{"formula": "Mg3Cu4Al", "sg": "I4/mmm", "xc": "SG4", "formation energy from the elements [eV atom⁻¹]": -0.12}